Calculated properties

Crystal; Symmetry; Case; Theory; Remark; Result; measured
TiMoCN; R3m; -; SCAN; -; mean atomic volume 10.0 A^3/atom; -
Sc₂FeCo₃; R3̄m; +1.6% biaxial strain in the (0001) plane; LDA; doubtful; "spin-orbit-induced magnetic anisotropy energy (positive for an easy axis) -0.085 meV/atom; magnetocrystalline anisotropy energy density (positive for an easy axis) -1.068 MJ/m³; orbital contribution to the magnetic moment of the most magnetic element 0.037 Bohr magnetons; strain energy Es 5.796 meV/atom; mean in-plane normal stress in the tension-positive convention 4.425 GPa"; -
C₆H₈O₄; P1̄; -; HSE06+D3; -; calculated bandgap 4.83 eV; -
NaPtTl2F6; I4/mmm; -; r2SCAN; doubtful; unit-cell parameter c 8.979 angstrom; -
Ni₃Fe; Pmmn; -1% biaxial strain in the (001) plane; HSE06; -; "near-Fermi-level density of states (DOS, window half-width ≈ 0.2 eV) 0.287 states/eV per atom; electron spin polarization in an energy window around EF -23.74 %; largest local magnetic moment (spin contribution) 3.385 Bohr magnetons"; unstrained Ni3Fe (Cu3Au type, Pm-3m): ordered moment = 2.97 μB (for Fe, ordered, neutron diffraction)
BeCdZnSe₃; Imm2; -3.6% uniaxial strain along [010]; HSE06; -; "maximum distance from Be to its first-shell neighbors 2.295 angstrom; average transverse strain 0.953 %"; -
V6MnCo; Cmmm; +0.75% biaxial strain in the (010) plane; PBEsol; -; mean atomic volume 12.1 A^3/atom; -
Fe₃PdNi₁₂; P4/mmm; +3% shear strain between [001] and [110]; PBEsol; -; net magnetic moment μ 1.01 μ_B/atom; -
PbSnS₃; Cmcm; -; PET-MAD-S 1.6 (machine-learned potential); -; "arithmetic mean of the Voigt and Reuss shear moduli 24.82 GPa; Hill-averaged Young's modulus 60.59 GPa; νH 0.221; polycrystalline P-wave velocity 3.426 km s⁻¹; polycrystalline shear wave velocity 2.051 km s⁻¹; Debye temperature from elastic constants 235.0 K"; -
Sr₂MgAl₃; Cm; -; HSE06; -; near-Fermi-level density of states (DOS, window half-width ≈ 0.2 eV) 0.373 states/eV per atom; -
PtAgRu₆; P2/m; -; AM05; -; near-Fermi-level density of states (DOS, window half-width ≈ 0.2 eV) 0.920 states/eV per atom; -
SrCaBi₆; Cmmm; P4/mmm order; rMS-RPBEl; -; near-Fermi-level density of states (DOS, window half-width ≈ 0.4 eV) 0.486 states/eV per atom; -